Compound & Space group & Case & Theory & Remark & ²⁹Si isotropic hyperfine coupling constant [MHz] & b(²⁹Si) (A∥ = a + 2b) [MHz] \\
\hline
4H-SiC & P6$_{3}$mc & $\mathrm{S_{C}}$-$\mathrm{Ga_{Si}}$ pair, 4H polytype, charge 0, spin 1/2, on the hexagonal site of C and the hexagonal site of Si, about C1 symmetry, nucleus: Si with 3 C at 1.84 Å and 1 S at 2.17 Å, 3.62 Å from the atom with the most spin & HSE06 & may not be the lowest state of this charge; the cell is far too small for this state; sensitive to the k-mesh; the isotropic part lacks core polarization & -11.0 & -7.91 \\
Si & - & $\mathrm{V_{Si}}$-$\mathrm{Bi_{Si}}$ pair, charge +1, spin 1, about Cs symmetry, nucleus: Si with 4 Si at 2.36 Å, 5.92 Å from the atom with the most spin, mean of 2 alike & PBEsol on HSE06 geometries & the ground state is unsure; not a gapped ground state in this method; the isotropic part lacks core polarization & -4.05 & -1.12 \\
β-Si$_{3}$N$_{4}$ & P6$_{3}$/m & $\mathrm{Bi_{Si}}$, charge -2, spin 1/2, about Cs symmetry, nucleus: Si with 4 N at 1.71 to 1.74 Å, 5.66 Å from the atom with the most spin, mean of 2 alike & DD-PBE0 on HSE06 geometries & the isotropic part lacks core polarization & -3.36 & -0.18 \\